GaTi2N, (11-20)-oriented film, ≈9-Å-thick layer, indices in the ordered crystal's lattice basis | DFT-r2SCAN | density of electronic states g(E) within roughly 0.2 eV on either side of the Fermi level: 0.565 states/eV per atom
SnGa2In in P4/nmm, no. 129, (101) slab, 12.3 Å slab | DFT-HSE06 (remark: doubtful) | density of electronic states g(E) within roughly 0.2 eV on either side of the Fermi level: 0.384 states/eV per atom
Pt2W in Cmcm, no. 63, (001) slab, 6.8 Å slab | MVS | density of electronic states g(E) within roughly 0.2 eV on either side of the Fermi level: 0.579 states/eV per atom
CeRh2Ge2 in I4/mmm, (100) surface, 4.1 Å film | DFT (LDA) | density of electronic states g(E) within roughly 0.2 eV on either side of the Fermi level: 2.085 states/eV per atom
LaMg3Ca2 in P4/mmm, no. 123, (110) slab, 11.0 Å slab | r²SCAN+SOC | density of electronic states g(E) within roughly 0.2 eV on either side of the Fermi level: 0.994 states/eV per atom
L10 NiCo, (110) slab, 8.6 Å slab | WC | density of electronic states g(E) within roughly 0.2 eV on either side of the Fermi level: 1.298 states/eV per atom | spin polarisation near the Fermi level: -75.78 % | maximum atom-resolved spin moment: 1.899 Bohr magnetons
Pt2Si3 in P6_3/mmc, no. 194 | DFT-r2SCAN | density of electronic states g(E) within roughly 0.2 eV on either side of the Fermi level: 0.252 states/eV per atom
ZnRuSrP in P4/nmm, no. 129, (100) slab, 11.8 Å slab | DFT-HSE06 | density of electronic states g(E) within roughly 0.2 eV on either side of the Fermi level: 0.311 states/eV per atom
Ge9C in R3m | DFT-HSE06 | density of electronic states g(E) within roughly 0.2 eV on either side of the Fermi level: 0.053 states/eV per atom
GaIr3Sc2 in P-3m1, no. 164, (10-10) slab, 11.5 Å slab | DFT-HSE06 | density of electronic states g(E) within roughly 0.2 eV on either side of the Fermi level: 0.343 states/eV per atom
WCr2, (10-10) film, about 8 Å thick, with V for the outermost Cr | DFT-HSE06 | density of electronic states g(E) within roughly 0.2 eV on either side of the Fermi level: 0.664 states/eV per atom
Ni5ZrSc4 in P4/mmm, no. 123, (101) slab, 9.2 Å slab | DFT-HSE06 | density of electronic states g(E) within roughly 0.2 eV on either side of the Fermi level: 0.508 states/eV per atom